compound & space group & functional & result \\
\hline
monoclinic cesium ozonide & P2$_1$/c, #14 & r2SCAN & single-axis rms displacement u$_{rms}$ (Cs, 298 K) 0.178 Å; single-axis rms displacement u$_{rms}$ (O, 298 K) 0.225 Å \\
CrWO4 & Cmmm & r2SCAN+U & single-axis rms displacement u$_{rms}$ (Cr, 298 K) 0.052 Å; single-axis rms displacement u$_{rms}$ (W, 298 K) 0.050 Å; single-axis rms displacement u$_{rms}$ (O, 298 K) 0.067 Å \\